{"formula": "gaseous B(NH2)", "case": "name: amidoboron", "xc": "ωB97X-D3(BJ)", "Hirshfeld charge on B [e]": -0.05, "net charge on the amido ligand from Hirshfeld population analysis [e]": 0.05}